Formula & Functional & Remark & Formation energy ΔEf with respect to gaseous CH4 and H2 [eV] \\
\hline
CH3CH2CH2 adsorbate on Ru(10-11) & rev-vdW-DF2 & this method missed its lab check & 1.02 \\